Calculations on Mn4Se3Br2 (space group No. 164) with r2SCAN+rVV10 yield a theoretical density of 5.20 g cm⁻³ and a crystal binding energy relative to isolated atoms of 3.78 eV per atom.
Calculations on magnesium manganese titanium nitride (Mg3Mn2Ti5N10) (space group No. 2) with r2SCAN yield a ΔEf of -1.42 eV per atom.
Calculations on Al23VTe12S24(010) surface (space group No. 1) with r2SCAN yield a surface formation energy of 0.54 J/m².
With r2SCAN, we obtain for yttrium aluminum nitride (Y2Al25N27) (space group No. 156) a bulk modulus of 199 GPa.